First-principles data

With DD-PBE0 on HSE06 geometries, we obtain for the point defect Va_In in IGZO in P2/m, No. 10 (Ga and Zn ordered in rows, charge -1, spin 1, on the In site with 6 O at a mean 2.19 Å, about C2h symmetry, nucleus: In with 6 O at 2.12 to 2.28 Å, 3.98 Å from the atom with the most spin, mean of 2 alike) (remark: this charge is never the stable one) a quadrupole coupling eQVzz/h of ¹¹⁵In of -135 MHz and a net spin on the atom (in its Voronoi cell) of 0.000 electrons.
Calculations on Ni on In's site in bixbyite In2O3 in Ia-3 (charge 0, spin 1/2, on the In site with 6 O at a mean 2.18 Å, about Ci symmetry, nucleus: In with 6 O at 2.12 to 2.24 Å, 3.79 Å from the atom with the most spin, mean of 2 alike) with r2SCAN on HSE06 geometries yield a quadrupole coupling eQVzz/h of ¹¹⁵In of -129 MHz and a net spin on the atom (in its Voronoi cell) of 0.001 electrons.